Calculated properties

We ran r²SCAN+rVV10 on the etch step (*N)2Si(OH)2 + H2O(g) → (*N)Si(OH)3 + *NH (H2O breaking the Si-N back bond; once the site has reacted with 1 H2O) on Si3N4 (amorphous, surface NH2: 4.3 nm⁻², surface NH: 4.3 nm⁻²) (Si site, starting coordination 2 O (1.63, 1.66 Å) + 2 N (1.75, 1.79 Å), rupture of the 1.75 Å bond, lateral cell area 1.16 nm²) (remark: its edge-sharing tetrahedra may be unusually reactive; one patch of a glass that a learned potential made; one site of one small amorphous model; the surface is metastable, as it has a lower form) and found that its ZPE(product) − ZPE(separated reactants) is 0.15 eV. We ran scalar-relativistic ωB97M-V on the Co–Y pair (neutral atoms, isolated) (head-on approach along the lowest potential curve found, at the stated c.m. energy) (remark: not checked against measurements) and found that its distance of closest approach r0 at E = 1 eV is 1.659 Å, its distance of closest approach r0 at E = 3 eV is 1.560 Å, its distance of closest approach r0 at E = 10 eV is 1.404 Å, its distance of closest approach r0 at E = 30 eV is 1.223 Å, its distance of closest approach r0 at E = 100 eV is 0.997 Å and its distance of closest approach r0 at E = 300 eV is 0.797 Å. When the protonolysis reaction SiH3N(CH3)2(g) + N2H4(g) → SiH3NHNH2(g) + HN(CH3)2(g) is calculated with CCSD(T)//ωB97X-D3(BJ), the enthalpy of reaction at 298 K is 2.7 kJ mol⁻¹. When a regular Ga-O bond near the interface of amorphous HfO2 on amorphous InGa3Zn2O8 (1.6 Å into the amorphous InGa3Zn2O8 from interface 2, total charge 0, reaction: among the atoms of Ga-O + H2, a step that breaks Ga-O, In-O, In-O, Hf-O, Hf-H and H-H and forms In-H, O-Hf and O-H) is calculated with r²SCAN+rVV10 (remark: one path at one site in one model; the products have a lower arrangement; not checked against measurements), the EFS relative to neutral site + H2(g) is 1.77 eV. We ran HSE06 ΔSCF on r²SCAN+rVV10 geometries on a C atom (bonded to H and 2 C) of intact adsorbed acetylacetone (enol) on AlN(10-10) (clean surface) (1.08 nm⁻² coverage) (remark: its lab check passed, but had no case like this; at best metastable, as a reacted form is lower) and found that its C 1s core-electron binding energy (CEBE) from the adsorbate-free substrate's vacuum level on a scale anchored to one measured line is 288.92 eV. We ran r²SCAN+rVV10 on the reaction Ru(chd)(CO)3 → Ru(chd)(CO)2* + CO* (Ru(chd)(CO)3 = tricarbonyl(1,3-cyclohexadiene)ruthenium) at a full inhibitor layer of butanal (bound by butanal → C4H7O* + ½ H2; 5.6 per nm²), less one molecule per cell, on clean (100)-oriented TiN surface (slab cell with a surface area of 1.78 nm²) and found that its qB(reacting Ti, TS) from Bader charge analysis is 1.88 e, its qB(reacting Ru, TS) from Bader charge analysis is 0.73 e and its qB(reacting C, TS) from Bader charge analysis is 0.87 e. We ran r²SCAN+rVV10 on the reaction Hf(NEtMe)4 → C12H31HfN4* + H* (by C-H scission; Hf(NEtMe)4 = tetrakis(ethylmethylamido)hafnium) at a full inhibitor layer of trimethoxy(propyl)silane (bound by Si(nPr)(OMe)3 → SiC5H13O2* + CH2O* + ½ H2; 2.0 per nm²), less one molecule per cell, on clean (110) facet of W (slab cell with a surface area of 1.48 nm²) (remark: not checked against measurements; the reference layer relaxed to a lower form) and found that its adsorbed-product state energy with respect to the isolated reactants is -1.68 eV. We ran r²SCAN with HSE06 band edges on Al-site Zr in zincblende AlAs (F-43m) (Δμi = 0 for all elements, relative to the elemental phases) (remark: not checked against measurements) and found that its formation energy (EF = Eg/2) is 0.64 eV and its favored charge state for the Fermi level at the gap center is 1 e.